First-principles data

We ran r²SCAN on Tc₂Sc₅O₁₂ in C2/m, No. 12 and found that its volume is 11.2 Å3/atom.
When Cu₂SrGe in P6₃/mmc, No. 194 is calculated with r²SCAN, the Vzz(Sr) is -5.33 ×10²¹ V/m², the EFG asymmetry (Sr) is 0.00, the absolute value of eQV_zz/h at the strontium nucleus is 39.3 MHz, the highest-frequency Sr NQR line is 6.55 MHz, the Vzz(Cu) is 6.04 ×10²¹ V/m² and the EFG asymmetry (Cu) is 0.00.
We ran r²SCAN on Sn₃InSc₂ in I4₁/amd, No. 141 and found that its spectral extent of optical hyperbolicity is 0.00 eV and its interband ε2 averaged over 800–2500 nm is 49.
We ran r²SCAN+rVV10 on C17H13BF2N2O in P-1 and found that its ⟨q_Bader⟩(C) is 0.15 e, its ⟨q_Bader⟩(H) is 0.07 e, its ⟨q_Bader⟩(B) is 2.45 e, its ⟨q_Bader⟩(O) is -1.36 e, its ⟨q_Bader⟩(N) is -1.39 e and its ⟨q_Bader⟩(F) is -0.86 e.
We ran r²SCAN on CdScO(AsO4) in C2/c and found that its CBM effective mass is 0.43 m_e.
When ZnAgCaGe₂ in I-4m2, No. 119 is calculated with r²SCAN, the bulk modulus B0 is 71 GPa.
We ran r²SCAN on PuBaLiS₃ in Cmcm, No. 63 and found that its electron effective mass along [100] is 3.8 m_e and its electron effective mass along [010] is 35 m_e.
We ran r²SCAN on AlAgCuMg in F-43m, No. 216 (remark: metallic, and in good metals electrons carry most of the heat) and found that its B/G ratio is 2.30, its longitudinal acoustic velocity is 5.08 km s⁻¹, its shear wave velocity is 2.66 km s⁻¹, its Debye velocity is 2.98 km s⁻¹, its Debye temperature (ΘD) is 356 K and its minimum phonon thermal conductivity is 0.94 W/m-K.
When Ir₂ScSi₂ in P4/nmm, No. 129 is calculated with r²SCAN, the bulk modulus B0 is 203 GPa.
When dibismuth tetroxide in Pmc2₁, No. 26 is calculated with r²SCAN shifted to the HSE06 gap, the a-axis refractive index at 589 nm is 2.63, the RI at 589 nm (along b) is 2.84 and the refractive index at 589 nm for light polarized along c is 3.04.
When Sr3Pd2Cu2Ge4 in Immm is calculated with r²SCAN, the spectral extent of optical hyperbolicity is 0.34 eV and the interband ε2 averaged over 800–2500 nm is 25.
When ZnIrMnV in F-43m, No. 216 is calculated with r²SCAN, the lightness in the CIE L*a*b* color space is 76, the CIELAB a* (+ red, − green) is -3, the CIELAB yellow-blue coordinate b* is 0.00 and the C* (CIELAB color) is 3.
When Ca₂Cs₃I₂Cl₅ in I4/mmm, No. 139 is calculated with r²SCAN+rVV10, the electron DOS effective mass is 1.3 m_e, the 300 K effective density of conduction-band states NC is 3.7e+19 cm⁻³, the ΔE to next CB is 0.05 eV, the hole mass is 2.6 m_e, the density of states effective mass of holes is 7.3 m_e and the hole effective density of states (Nv) at 300 K is 4.9e+20 cm⁻³.
We ran r²SCAN on MoNb₆Ti in Cmmm, No. 65 and found that its Ti 3d electron count per atom (filled states) is 2.7, its DOS-weighted average of E − EF over occupied Ti 3d states is -1.30 eV, its Nb 4d electron count per atom (filled states) is 4.3, its DOS-weighted average of E − EF over occupied Nb 4d states is -1.74 eV, its Mo 4d electron count per atom (filled states) is 5.3 and its DOS-weighted average of E − EF over occupied Mo 4d states is -1.88 eV.
When HfNbGe in Pnma is calculated with r²SCAN, the Fermi-level density of states is 0.46 per eV per atom.
We ran r²SCAN+rVV10 on Ca5Sb3O in I4/mcm and found that its Sb 5s electron count per atom (filled states) is 1.8, its DOS-weighted average of E − EF over occupied Sb 5s states is -8.76 eV, its Sb 5p electron count per atom (filled states) is 4.8, its DOS-weighted average of E − EF over occupied Sb 5p states is -1.87 eV, its O 2p electron count per atom (filled states) is 5.4 and its DOS-weighted average of E − EF over occupied O 2p states is -3.85 eV.
When VRb₄Se₄ in P4₂/nmc, No. 137 is calculated with r²SCAN+rVV10, the total magnetic moment per atom is 0.11 μ_B/atom.
When Zn₄Au₃Mn in I4/mmm, No. 139 is calculated with r²SCAN, the Vzz(Mn) is -2.92 ×10²¹ V/m², the EFG asymmetry (Mn) is 0.00, the absolute value of eQV_zz/h at the manganese nucleus is 23.3 MHz, the highest-frequency Mn NQR line is 7.00 MHz, the Vzz(Zn) is 0.50 ×10²¹ V/m² and the EFG asymmetry (Zn) is 0.27.
We ran r²SCAN on Ga₂Ti₄CN in P-3m1, No. 164 and found that its ρ × λ (worst axis) is 27.0 ×10⁻¹⁶ Ω m².
When Ag₃Pd₂Ba in P6/mmm, No. 191 is calculated with r²SCAN (remark: metallic, and in good metals electrons carry most of the heat), the B/G ratio is 2.49, the longitudinal acoustic velocity is 3.78 km s⁻¹, the shear wave velocity is 1.93 km s⁻¹, the Debye velocity is 2.17 km s⁻¹, the Debye temperature (ΘD) is 234 K and the minimum phonon thermal conductivity is 0.56 W/m-K.
When Na4AuSn in Fmmm is calculated with r²SCAN, the lightness in the CIE L*a*b* color space is 72, the CIELAB a* (+ red, − green) is 3, the CIELAB yellow-blue coordinate b* is -16 and the C* (CIELAB color) is 16.
When thulium sesquioxide in Ia-3, No. 206 is calculated with r²SCAN, the average Bader volume per Tm atom is 12.7 Å3 and the average Bader volume per O atom is 14.9 Å3.
We ran r²SCAN+rVV10 on GaSr₃P₃ in Pnma, No. 62 and found that its computed minimum direct band gap is 0.80 eV.
We ran r²SCAN on BiGa₂Hf₅ in I4/mcm, No. 140 and found that its volume is 20.4 Å3/atom.